Calculated properties

Compound; Symmetry; System; Theory; Result
TlCuGeS4; I-4, tetragonal; keeping the CuInGeS4 lattice; GGA-PBEsol; softest optical mode frequency at q = 0 (negative if unstable) 71.24 1/cm
ordered Zr0.25Ti0.75Te2; R-3m, rhombohedral; -; LDA; enthalpy of formation -0.73 eV atom⁻¹